Computed values

Ag2S2SeSn (Cmc2_1, No. 36) / an optimally tuned hybrid (PBE-based) / optimally tuned α_SR: 27.6 % / spread of the WF selected for tuning: 2.08 Å²
Au2BaMg5 (Immm, No. 71) / r²SCAN / heat of formation: -0.46 eV/atom